wz-GaN:Mg,W with 37.5% Mg and 12.5% W as percentages of all cation sites, fully relaxed, single Ga$_{24}$Mg$_{18}$W$_{6}$N$_{48}$ SQS by PBEsol (remark: the same calculation in HSE06 missed its lab check) => calculated energy gap (counting any defect levels) 0.17 eV
GeS$_{2}$ in the amorphous state, one Kr atom by transition-state theory on rev-vdW-DF2 on r2SCAN+rVV10 geometries (remark: not checked against measurements; a learned potential made the glass; uncertain by an order of magnitude or more; a real film may be far more permeable; in some cells what the saddle joins is unconfirmed, or the barrier is only a lower bound for its path) => log10 of the permeability coefficient in mol/(m·s·Pa) at infinite dilution and 25 °C, median over 5 simulation cells -25.5, log10 of the permeability coefficient in mol/(m·s·Pa) at infinite dilution and 200 °C, median over 5 simulation cells -21.3, log10 of the permeability coefficient in mol/(m·s·Pa) at infinite dilution and 400 °C, median over 5 simulation cells -19.2
HfZrO4 in Pc, La on Zr's site next to Si on Hf's site, polar orthorhombic phase, Hf and Zr in alternate (001) planes, charge 0, spin 1/2, about C1 symmetry, nucleus: Zr with 7 O at 2.03 to 2.41 Å, 2.05 Å from the atom with the most spin by DD-PBE0 on HSE06 geometries (remark: a lower, rearranged state exists) => Voronoi spin population of the atom -0.008 electrons
clean (100) facet of the cubic polymorph of TaN (distorted structure), surface Ta atom (bonded to 5 N, and to N of the adsorbate; 0.6 Å below the adsorbate-free surface's top heavy atom) beside intact adsorbed HNMe2, surface coverage 0.65 nm⁻² by r2SCAN on r2SCAN+rVV10 geometries (remark: the thin slab distorts; the surface is metastable, as it has a lower form) => ground-state q$_{Bader}$(Ta) 1.86 e, q$_{Bader}$(Ta) with the core hole (hole charge included) 1.35 e
orthorhombic ordered Mg$_{0.5}$Zn$_{0.5}$O in Pmc2$_{1}$, point defect Ni$_{Mg}$, atomically ordered alloy, each species in equilibrium with its pure elemental phase by HSE06 (remark: a hybrid suits this metal reservoir poorly; not checked against measurements) => formation energy (E$_{F}$ = E$_{g}$/2) 3.17 eV, stable charge state q at midgap E$_{F}$ 0.00 e, defect formation energy at the valence band maximum (q = +1) 1.62 eV, defect formation energy at the valence band maximum (q = 0) 3.17 eV
*SiBrCl → *SiCl + *Br on Mo$_{5}$Si$_{3}$(110) (Si-terminated) by harmonic transition-state theory on optB88-vdW//rev-vdW-DF2 (remark: the same calculation in rev-vdW-DF2 missed its lab check on barriers) => base-10 logarithm of the forward reaction rate constant in s⁻¹ at 200 °C 6.4, base-10 logarithm of the forward reaction rate constant in s⁻¹ at 300 °C 7.5, base-10 logarithm of the forward reaction rate constant in s⁻¹ at 400 °C 8.2, log10 of the reverse rate constant in s⁻¹ at 300 °C, per site at unit coverages 3.7
tetragonal ordered Ga$_{0.5}$Al$_{0.5}$Sb in P-4m2, point defect Ru$_{Al}$, ordered alloy by DD-RSH-CAM => highest stable charge q 1 e
wurtzite aluminum nitride, point defect Co$_{Al}$, charge -1, spin 3/2, about C3v symmetry, nucleus: N with 4 Al at 1.89 to 1.90 Å, 3.09 Å from the atom with the most spin by DD-PBE0 on HSE06 geometries => ¹⁴N isotropic hyperfine coupling constant 0.66 MHz, ¹⁴N anisotropic hyperfine constant b (A∥ = a + 2b) 0.30 MHz, ¹⁴N quadrupole coupling constant e²qQ/h -0.02 MHz, Voronoi spin population of the atom 0.009 electrons
monoclinic gallium oxide, (In$_{Ga}$ + Li$_{i}$) complex, defect charge +1, Ga site with CN = 6, host d(Ga–O) = 1.94–2.07 Å by r2SCAN => Bader charge on a single Ga atom at 3.8 Å from the defect centre 1.89 e, Bader charge on a single O atom at 4.0 Å from the defect centre -1.30 e, Bader charge on a single O atom at 4.5 Å from the defect centre -1.31 e
fluorine incorporated in place of oxygen in a low-density amorphous InGaZnO$_{4}$ network (mass density 5.53 g/cm³), site-averaged by r2SCAN + transition-state theory (remark: a learned potential made the glass; not checked against measurements; a lower hop is often missed; one hop doesn't show how mobile it is) => decimal logarithm of the per-second rate for F hopping to another site over the lowest barrier, charge +1, at 100 °C -5.5, decimal logarithm of the per-second rate for F hopping to another site over the lowest barrier, charge +1, at 250 °C -0.2, decimal logarithm of the per-second rate for F hopping to another site over the lowest barrier, charge +1, at 400 °C 2.8
amorphous GaZnO_x (Ga/Zn = 1/5), O atom (bonded to 1 Ga and 3 Zn; 3.81 Å from the defect) at interstitial H (charge -1; as H on metal; nearest metals Zn at 1.6 Å, Zn at 1.8 Å, Zn at 3.0 Å, Zn at 3.0 Å and Zn at 3.2 Å) by HSE06 on r2SCAN geometries (remark: such values missed their lab check; a learned potential made the glass; usually not the lowest form at this charge) => nuclear quadrupole coupling constant C_Q of ¹⁷O -2.59 MHz
amorphous In-Zn oxide (In:Zn = 5:1), O atom (bonded to 4 In; 3.79 Å from the defect) at interstitial H (charge +1; as a hydroxyl; nearest metals In at 2.6 Å, In at 2.7 Å, In at 2.8 Å, In at 2.9 Å and In at 3.0 Å) by LAK on r2SCAN geometries (remark: such values missed their lab check; a learned potential made the glass) => nuclear quadrupole coupling constant C_Q of ¹⁷O -3.15 MHz
a single Zn adatom on bare GaAs(110) by transition-state theory on HSE06//r2SCAN+rVV10 with r2SCAN+rVV10's prefactor (remark: the same calculation in r2SCAN+rVV10 missed its lab check on barriers) => adatom hop rate per path along the second-easiest diffusion direction at 25 °C 1600 s⁻¹, adatom hop rate per path along the second-easiest diffusion direction at 100 °C 180000 s⁻¹, adatom hop rate per path along the second-easiest diffusion direction at 250 °C 4e+07 s⁻¹, adatom hop rate per path along the second-easiest diffusion direction at 400 °C 8e+08 s⁻¹
reconstructed adsorbate-free β-Si$_{3}$N$_{4}$(0001), one impact of a neutral 25 eV O atom, θ = 0° from the surface normal, impact parameter b = 1.78 Å (N, depth 0.8 Å) and 0.46 Å (Si, depth 1.9 Å), T$_{slab}$ = 0 K, depth = 0 at the topmost host atom, negative above by r2SCAN molecular dynamics (remark: one trajectory, not a mean) => projectile kinetic energy at 0.5 fs 25.18 eV, projectile kinetic energy at 4.1 fs 25.37 eV, projectile kinetic energy at 7.7 fs 25.35 eV, projectile kinetic energy at 11.3 fs 25.01 eV, projectile kinetic energy at 15.6 fs 7.39 eV, projectile kinetic energy at 16.2 fs 4.09 eV
GaSb in F-43m, recoiling Ga atom, bonded to 4 Sb, 144-atom cell at 0 K, kicked along [-1 0.15 0.55], 46° from pointing at a bonded neighbour, on a line that passes 1.2 Å from the Sb atom 4.9 Å ahead by r2SCAN molecular dynamics => peak kinetic energy of the most energetic secondary recoil for a primary recoil of 20.6 eV 8.1 eV, peak kinetic energy of the most energetic secondary recoil for a primary recoil of 22.6 eV 9.6 eV, peak kinetic energy of the most energetic secondary recoil for a primary recoil of 24.8 eV 11.4 eV, peak kinetic energy of the most energetic secondary recoil for a primary recoil of 27.1 eV 13.2 eV, peak kinetic energy of the most energetic secondary recoil for a primary recoil of 29.7 eV 15.3 eV
(01-12) InF$_{3}$, ligand transfer F* + Zn(CH3)2 → CH3* + ZnF(CH3), which hands CH3 to a top In atom (originally bonded to 6 F), 1.17 nm^2 surface supercell by ωB97M-V//r2SCAN+rVV10 (remark: r2SCAN+rVV10 missed its lab check on barriers; a barrierless path may exist; a lower path may exist; the product has a lower form; the saddle may be that of another motion) => overall activation barrier including product desorption (maximum energy increase from any state to a subsequent one) 2.21 eV